Calculated properties

formula & space group & method & remark & K/μ & speed of longitudinal sound waves [km/s] & transverse sound velocity [km/s] & Debye velocity [km/s] & θD [K] & minimum lattice thermal conductivity [W/m·K] \\
\hline
triclinic C2H4CuN8O2 & P-1 & r²SCAN+rVV10 & - & 2.49 & 4.96 & 2.53 & 2.84 & 400 & 1.3 \\
hexagonal TbCo3B2 & P6/mmm & r2SCAN meta-GGA & metallic, and in good metals electrons carry most of the heat & 1.50 & 6.54 & 3.88 & 4.30 & 580 & 1.6 \\
orthorhombic ZnNiPt2O6 & Cmmm & r²SCAN+U & - & 3.13 & 5.83 & 2.76 & 3.10 & 420 & 1.3 \\
triclinic C10H16Li4N2O10 & P-1 & r²SCAN+rVV10 & - & 1.69 & 4.62 & 2.66 & 2.95 & 434 & 1.3 \\
tetragonal CoNi9Ga2 & P4/mmm & r2SCAN meta-GGA & metallic, and in good metals electrons carry most of the heat & 2.10 & 6.07 & 3.28 & 3.66 & 491 & 1.4 \\
tetragonal Zr3Rh2Pd & P4/mmm & r2SCAN meta-GGA & metallic, and in good metals electrons carry most of the heat & 7.24 & 4.65 & 1.59 & 1.80 & 205 & 0.63 \\
monoclinic lanthanum pentaphosphide & P21/m & r2SCAN meta-GGA & - & 1.52 & 4.47 & 2.65 & 2.93 & 312 & 0.69 \\
CsK2Mn3(P2O7)2Cl & P2/c & r²SCAN+U & - & 1.58 & 4.94 & 2.90 & 3.21 & 385 & 0.97 \\
PdPt4Au & P4/mmm & r2SCAN meta-GGA & metallic, and in good metals electrons carry most of the heat & 4.65 & 3.92 & 1.60 & 1.82 & 216 & 0.64 \\
orthorhombic Mn6Si5 & Ibam & r2SCAN meta-GGA & metallic, and in good metals electrons carry most of the heat & 1.67 & 7.00 & 4.04 & 4.48 & 578 & 1.6 \\
tetragonal Ti2MnNiPt2Al2 & P-4m2 & r2SCAN meta-GGA & metallic, and in good metals electrons carry most of the heat & 2.44 & 5.62 & 2.89 & 3.24 & 402 & 1.1 \\
Er2Ni2Sn & P4/mbm & r2SCAN meta-GGA & metallic, and in good metals electrons carry most of the heat & 2.46 & 3.89 & 2.00 & 2.24 & 250 & 0.62 \\